Calculated properties

InGaAl3B3N8 (Pm) / rev-vdW-DF2 (remark: doubtful: the cell and its end members may not have kept one structure) / energy relative to the composition-weighted average of Ga2Al3B3N8 and In2Al3B3N8 in their Pm forms: 13.12 meV/atom